Calculated properties

MS-PBEl predicts that the YbAu$_{3}$(001) surface (space group Pmmn, #59) (slab thickness = 10.4 Å) (remark: doubtful) has a WF of 3.28 eV.

DFT-r2SCAN gives the Sc$_{5}$TiAs$_{6}$(010) surface (space group C2/m, #12) (slab thickness = 5.7 Å) a WF of 3.81 eV.

DFT-r2SCAN predicts that the (101) surface of Pt2Ag3 (space group I4/mmm) (11.0 Å film) has a WF of 4.72 eV.

DFT (LDA) predicts that the Ti$_{3}$Fe$_{2}$Ga(101) surface (space group P4/mmm, #123) (slab thickness = 8.3 Å) has a WF of 4.07 eV.

vdW-DF2 gives the LaIrGe(001) surface (space group P2$_{1}$3, #198) (slab thickness = 6.5 Å) a WF of 3.34 eV.

BEEF-vdW predicts that an atomically thin sheet of ZrReS$_{4}$ (space group C2/m, #12) (3-layer-thick film) has a WF of 6.04 eV.

LDA+SOC gives the PdAuSb$_{2}$(10$\bar{1}$0) surface (space group P$\bar{3}$m1, #164) (slab thickness = 11.1 Å) a WF of 4.73 eV.

HISS gives the (11-20) surface of Sc3S2 (space group R-3m) (5.3 Å film) a WF of 2.94 eV.

DFT-PBEsol predicts that the K$_{4}$MgCdSn$_{2}$(11$\bar{2}$0) surface (space group P$\bar{6}$m2, #187) (slab thickness = 7.8 Å) has a WF of 2.65 eV.

HSEsol predicts that the Ru$_{2}$Ir$_{3}$Zn(110) surface (space group P4/mmm, #123) (slab thickness = 3.8 Å) has a WF of 5.27 eV.

r2SCAN+SOC gives the MgZrZn$_{2}$(110) surface (space group P4/mmm, #123) (slab thickness = 6.5 Å) a WF of 3.80 eV.

v2-sregTM gives the (11-20) surface of Ni3Cu2Ga (space group P-3m1) (7.9 Å film) a WF of 4.92 eV.

HISS gives the YSc$_{4}$Pd$_{5}$(110) surface (space group P4/mmm, #123) (slab thickness = 4.7 Å) a WF of 3.22 eV.

DFT-PBEsol gives the (110) surface of LaScAl2 (space group P4/mmm) (5.0 Å film) a WF of 2.99 eV.

DFT-PBEsol predicts that the IrNiSi(110) surface (space group F$\bar{4}$3m, #216) (slab thickness = 15.4 Å) has a WF of 5.10 eV.

SG4 gives the ZrNiSi$_{2}$(100) surface (space group Cmcm, #63) (slab thickness = 9.2 Å) a WF of 4.25 eV.

optB88-vdW predicts that a (110) surface slab of La$_{2}$AgCu (~8 Å thick, outermost Ag replaced by Mg) has a WF of 2.66 eV.

DFT-HSE06 predicts that the (11-20) surface of Pd2NiAu (space group R-3m) (8.3 Å film) (remark: doubtful: the cells may be in different spin or electronic states, so their differences needn't come from the stated change) has a WF of 4.61 eV.

r2SCAN-L predicts that a sheet of TiSbSe4 (space group C2/m) (1 layer) (remark: doubtful) has a WF of 5.55 eV.

DFT-r2SCAN gives the AuSn$_{4}$(110) surface (space group I4$_{1}$/a, #88) (slab thickness = 6.6 Å) a WF of 4.33 eV.

DFT-r2SCAN predicts that the Ni$_{3}$N(11$\bar{2}$0) surface (space group P6$_{3}$22, #182) (slab thickness = 6.8 Å) has a WF of 4.59 eV.

DFT-r2SCAN predicts that a (100) surface slab of CaScTaIr$_{2}$ (~9 Å thick, outermost Ir replaced by Ru) has a WF of 3.63 eV.

r2SCAN+rVV10 gives the (010) surface of ZrCoGa2 (space group Cmcm) (9.4 Å film) a WF of 3.68 eV.

HISS predicts that a (100) surface slab of V$_{5}$Mo$_{2}$ (~9 Å thick ({332} of the parent cubic lattice)) has a WF of 3.90 eV.

DFT-r2SCAN predicts that the HfPdAs(10$\bar{1}$0) surface (space group P$\bar{6}$2m, #189) (slab thickness = 17.2 Å) has a WF of 3.90 eV.

SG4 predicts that the ZrCoSi(001) surface (space group Pnma, #62) (slab thickness = 14.1 Å) has a WF of 3.31 eV.

HSE12 gives the WMo$_{2}$Co$_{2}$(110) surface (space group I4mm, #107) (slab thickness = 4.4 Å) (remark: doubtful) a WF of 4.92 eV.

DFT-PBEsol predicts that the BaMgAu$_{2}$Zn$_{2}$(10$\bar{1}$0) surface (space group P$\bar{3}$m1, #164) (slab thickness = 11.7 Å) has a WF of 4.08 eV.

vdW-DF-C09 predicts that the (10-10) surface of Mg3Sc3CuGe2 (space group P-62m) (12.1 Å film) has a WF of 2.85 eV.

DFT-PBEsol gives the (11-20) surface of Pt3Ni (space group R-3m) (8.2 Å film) a WF of 5.28 eV.

DFT (LDA) gives the La$_{6}$InSn$_{2}$(10$\bar{1}$0) surface (space group P$\bar{6}$2m, #189) (slab thickness = 22.6 Å) a WF of 2.88 eV.

DFT (LDA) predicts that the (001) surface of ZrMnGe (space group I4/mmm) (13.5 Å film) (remark: doubtful) has a WF of 3.67 eV.